formula	symmetry	system	method	remark	result
LuH<sub>2</sub>O<sub>2</sub>Cl	Pnma	P substitutional on O (site 1 of 2), 1 of 16 replaced	r²SCAN	doubtful: the result may have an error that comes from the set-up or the analysis	largest spin moment on one atom 0.103 μB
Zr<sub>2</sub>BTe	P6<sub>3</sub>/mmc	neutral Te monovacancy, pure-element reservoirs, 32-atom supercell	rev-vdW-DF2	doubtful: it includes the strain energy of another functional's geometry	defect formation energy 3.48 eV
(001) HfTi<sub>2</sub>Sb surface	Cmcm	5.9 Å thin film	r2SCAN+SOC	doubtful: it includes the strain energy of another functional's geometry	surface energy 1.92 J/m²
TaFePt<sub>2</sub>	I4/mmm	neutral Ta monovacancy, 36-atom host supercell	PBEsol+DMFT	-	largest lasting moment of a d shell in the paramagnet 2.495 μB; largest instantaneous moment of a d shell 2.705 μB
(10-10) IrNi surface	R-3m	4.6 Å thin film	r²SCAN	-	density of states within about 0.2 eV of the Fermi level 1.744 states/eV per atom
zirconium(II) iodide	-	two-dimensional (2D) nanosheet	sX-LDA	-	calculated widest gap near the Fermi level 0.536 eV; calculated gap between filled and empty levels 0.536 eV
Ta<sub>2</sub>MoS<sub>5</sub>Se	Cm	two-dimensional (2D) nanosheet, 2-layer	MS1	-	density of states within about 0.2 eV of the Fermi level 0.585 states/eV per atom
Ti<sub>5</sub>Ru<sub>3</sub>	P4/mmm	-	PET-MAD-S 1.6 (machine-learned potential)	-	energy of formation -0.67 eV per atom
ScHCl	R-3m	sheet, 3 layers	rVV10	-	density of states within about 0.2 eV of the Fermi level 0.223 states/eV per atom
CaYAgS<sub>3</sub>	P2<sub>1</sub>/m	-	r2SCAN+SOC	-	hole mass (harmonic mean over directions) 0.583 m_e
Mg2ZnN2	I4/mmm	(100) surface, 4.7 Å film	LDA	doubtful: it includes the strain energy of another functional's geometry	surface energy 1.93 J/m²
La6AuAg2	P-3m1	(10-11) surface, 8.5 Å film	PBEsol	-	calculated band gap 0.00 eV